Compound	Case	Method	Remark	Result
α-BeO	Ar_{i}	r2SCAN	-	r_min(Ar–Be), charge state q = 0 1.80 angstrom; r_min(Ar–Be), charge state q = -2 1.99 angstrom; r_min(Ar–Be), charge state q = -4 1.85 angstrom
reactant complex of the gas-phase protolysis TaH3Cp2 + CH3CH2OH → TaH2(CH3CH2O)Cp2 + H2	calculated as a singlet	r2SCAN-D4//ωB97X-D3(BJ)	not checked against measurements	ΔH_298 with respect to the isolated reactants -27.2 kJ mol⁻¹
Si3H8(ads) → SiH3SiH2SiH2(ads) + H(ads) on Si-terminated CoSi2(111), acac-precovered at 3.4 nm⁻²	1.49 nm² cell, acac: acetylacetonate	harmonic transition-state theory on rev-vdW-DF2	this method missed its lab check on clean surfaces' barriers; the layer has a lower arrangement that the search missed	log10 k_fwd (s⁻¹) at 200 °C -2.5; log10 k_fwd (s⁻¹) at 300 °C -0.1; log10 k_fwd (s⁻¹) at 400 °C 1.6; log10 of the probability of reaction per impinging gas molecule at 300 °C, provided the layer does not block it -13.8
reaction Sc(MeCp)3* → Sc(MeCp)2* + (MeCp)* on Al/Sc-terminated Al3Sc(111) precovered with 2.5 CH3CH(CH2)CH3 per nm²	supercell area of 2.03 nm²	rev-vdW-DF2	this method missed its lab check on clean surfaces' barriers; the barrier may be too high, as the path starts above the reactants' lowest state; only an estimate, as no saddle converged	forward activation barrier from the adsorbed reactant 1.37 eV
amorphous indium gallium zinc oxide with an atomic ratio of In:Ga:Zn = 3:2:1	hydroxyl's O at interstitial H (charge +1)	r2SCAN ΔSCF	a learned potential made the glass; some sites include a lasting rearrangement of the glass	O 1s binding energy shift scatter (1σ, 32 sites) 0.36 eV
hydroxylated monoclinic ZrO2(-111), with 4.5 bridging OH per nm²	reaction O-H* + Ta(NMe2)5 → O-Ta(NMe2)4* + HNMe2 (first ligand exchange), 1.33 nm² cell	r2SCAN+rVV10	charges from the smooth valence density	AIM charge of the reacting O atom in the transition structure -1.35 e; AIM charge of the reacting H atom in the transition structure 0.61 e; AIM charge of the reacting Ta atom in the transition structure 2.70 e; AIM charge of the reacting N atom in the transition structure -1.26 e
excess Ir atom in borophosphosilicate glass with B/Si = 3/14 and P/Si = 2/14	lowest-energy site per supercell, averaged over supercells	r2SCAN	not checked against measurements; the glass is a bond-switching model	transition level ε(2+/+) measured from the VBM 1.08 eV; transition level ε(+/0) measured from the VBM 1.90 eV; transition level ε(0/-) measured from the VBM 3.85 eV
HCOOH* → CHOH* + O* on Ru(0001) precovered with 5.9 CH3/nm²	supercell area of 1.02 nm²	rev-vdW-DF2	-	oxygen-carbon distance in the activated complex (bond being broken) 1.87 angstrom; magnitude of the imaginary frequency at the transition state in the rigid-slab approximation 240 cm^-1; Bader charge on the adsorbate in the transition state (net) -0.72 e; ΔZPE‡ (forward) -0.01 eV
an O vacancy with added F near the interface of amorphous HfO2 on amorphous SiO2 (model 2)	0.3 Å into the amorphous HfO2 from interface 1	r2SCAN	one site in one model; a lower structure may be missing; not checked against measurements	E_bind of F (isolated-atom reference, positive = stable against loss of the atom), E_F at the amorphous HfO2 VBM 3.52 eV; energy released on binding a free F atom, with the Fermi level at mid-gap of amorphous HfO2 5.74 eV
bare Rh(111) surface	ordered monolayer of the thiol C12H23F3S (R-SH → RS* + ½ H2, R = 12,12,12-trifluorododecyl)	rev-vdW-DF2	not checked against measurements; a small difference, which magnifies errors	ΔE_rxn per additional molecule for a coverage change from 3.22 to 4.02 nm⁻² (exothermic if negative) -3.1 eV; ΔE_rxn per additional molecule for a coverage change from 4.02 to 4.60 nm⁻² (exothermic if negative) -2.1 eV
zinc-blende Si0.5Ge0.5	P_{Ge}–V_{Si} complex, an ordered alloy, charge -1, C3v symmetry, local vibrational mode: the only one, 2-fold degenerate	PBEsol at r2SCAN's lattice	the ground state's spin is unsure; another spin is lower in r2SCAN	ω_harm (64-site cell, 1 k-point) 418 cm^-1
initially bare ZrN(100), after adsorbing 9.5 F per nm²	removal of one surface atom as NF3(g), 0.84 nm² cell	RPBE//r2SCAN+rVV10	not checked against measurements; a rebuilt layer, which a real surface needn't reach; an upper bound; its electronic state is in doubt	energy of removal at the most favourable site found, using surface ligands where any are needed 14.40 eV
bond-breaking step that turns adsorbed RuH2(PF3)4 into adsorbed RuH(PF3)4 plus hydrogen adatom on Al/Ru-terminated RuAl(110)	-	optB88-vdW//rev-vdW-DF2	the same calculation in rev-vdW-DF2 missed its lab check; a pose with a barely broken bond is lower; an earlier saddle may be higher; further bonds break past the saddle; the top lies below the separated reactants or products	forward activation barrier from the adsorbed reactant -0.01 eV
protonolysis reaction WHCl5(g) + H2(g) → WH2Cl4(g) + HCl(g)	-	transition-state theory with Eckart tunneling on PBE0-D3(BJ)//ωB97X-D3(BJ)	the same calculation in ωB97M-V missed its lab check on rates; a lower saddle may exist	common logarithm of the high-pressure limiting rate coefficient in cm³ molecule⁻¹ s⁻¹ at 100 °C -23.3; common logarithm of the high-pressure limiting rate coefficient in cm³ molecule⁻¹ s⁻¹ at 200 °C -20.9; common logarithm of the high-pressure limiting rate coefficient in cm³ molecule⁻¹ s⁻¹ at 300 °C -19.4; common logarithm of the high-pressure limiting rate coefficient in cm³ molecule⁻¹ s⁻¹ at 400 °C -18.3
gaseous GaBr3(NCMe)	name: (acetonitrile)tribromogallium	G0W0@ωB97X-D3(BJ)//ωB97X-D3(BJ)	not checked against measurements	ionisation energy of occupied level 2, counted from the highest, degenerate levels grouped 10.2 eV; ionisation energy of occupied level 3, counted from the highest, degenerate levels grouped 10.4 eV; ionisation energy of occupied level 4, counted from the highest, degenerate levels grouped 10.6 eV; ionisation energy of occupied level 5, counted from the highest, degenerate levels grouped 11.7 eV; ionisation energy of occupied level 6, counted from the highest, degenerate levels grouped 13.7 eV; ionisation energy of occupied level 7, counted from the highest, degenerate levels grouped 14.7 eV
gaseous NbF5(NCMe)⁺	doublet, rearranged, cation of: (acetonitrile)pentafluoroniobium	ωB97X-D3(BJ)	-	zero-point vibrational energy (ZPVE) 1.606 eV
one H2 molecule on free-standing graphene with a trivacancy	in its physisorption well	r2SCAN+rVV10	the molecule can also react with the sheet	max. atomic displacement (sheet) 0.01 angstrom; M_tot (spin) 1 Bohr magnetons
β-Ga2O3	Ca_{Ga}–V_{O} complex, 6 O around the Ga site (mean 2.00 Å) and 3 Ga around the O site (mean 1.87 Å), M = 1 μ_B for charge 0, 0 μ_B for charge -1, charge 0 in its metastable form	HISS + one-dimensional multiphonon theory with HSE06 coupling	one charge is never the lowest (negative U); the host also self-traps holes; other routes probably dominate; such values missed their lab check badly, and real capture can be far faster	direct multiphonon-emission cross section for valence-band hole capture at 300 K, q = -1 7.1e-19 cm²
a-InGaZnO4 model prepared by cooling at 270 K/ps	O atom (neighbours Zn at 2.06 Å (which has 5 O), In at 2.10 Å (6 O), Zn at 2.12 Å (5 O), In at 2.21 Å (6 O)), defect-free, melt-quenched sample 6, broadened by 1 eV, energy scale aligned to the experimental peak of ZnO	r2SCAN with a full core hole	not checked against measurements; a learned potential made the glass	O K-edge XANES peak height (absolute cross section, peak 1 of 3) 0.92 Mb; σ_peak (O K-edge, 2nd of 3 peaks) 0.90 Mb; maximum cross-section of the 3rd of 3 peaks in the O K-edge absorption spectrum 0.40 Mb
O interstitial in amorphous In-Zn-O (In:Zn = 1:1)	at a site where it rests at charge 0 as a peroxide ion, with O bonded to In at 2.19 Å, In at 2.23 Å, In at 2.30 Å, and O bonded to Zn at 1.99 Å, In at 2.27 Å, Fermi level at the conduction band minimum, against ½O2	HSE06	a learned potential made the glass; not checked against measurements, and a related check on crystals missed; one site in one model; includes a lasting rearrangement of the glass	E_form, charge state -2 -0.51 eV
AlN	Si_{Al}–Si_{Al} complex, charge state 0, C1 symmetry, close to Cs	PBEsol at r2SCAN's lattice	-	shortest Si–N bond length at the defect 1.721 angstrom; mean bond length d_Si–N over 3 bonds of the defect Si whose shortest bond to N is the longer of the two 1.794 angstrom
wet chemical oxidation of the Si-Si bond of SiH(SiH3)(OH)-SiH3 (Si cluster model) with aqueous H2SO5	extra explicit H2O: 3, etchant: 1 M and preassociated, oxidation: multistep	ωB97M-V/SMD//B3LYP-D4	this method missed its lab check; probably too high, as this functional overestimates saddles with a long O-O bond	electronic energy of the second transition state relative to the separated reactants (2 Si-O bonds form, Si-Si breaks, O-O breaks and H transfer) 47.3 kJ/mol
plasma-free ALD of Cu metal on Cu(111) with [CuCl]3 and B2H6	doses: 10 Pa for 2 s then 100 Pa for 10 s, with 5 s purges	a mean-field microkinetic model on rev-vdW-DF2 (worse than guessing on published processes)	this model missed its lab check; growth may be false or begin too cold, as the functionals may put it too far downhill; the film may be impure; near this end, growth may be false, as a reactant would probably just condense	lower bound of the atomic layer deposition temperature window, scanned over 50–400 °C 50 °C
Ni(iPr-amd)2/purge/AlH(CH3)2/purge thermal ALD process for NiAl on NiAl(100) (Al termination)	doses: 10 Pa for 2 s then 100 Pa for 10 s, with 5 s purges, iPr-amd: N,N'-diisopropylacetamidinate	a mean-field microkinetic model on rev-vdW-DF2 (worse than guessing on published processes)	this model missed its lab check; the model has no sink for the precursor's carbon, so any that stays limits growth; the cycles deposit an excess of the co-reactant's metal, with solid AlN favoured; the co-reactant alone keeps depositing its own metal; not yet steady	net growth per cycle (GPC) of Al at 100 °C 270 atoms/nm²; net growth per cycle (GPC) of Ni at 100 °C 0.00 atoms/nm²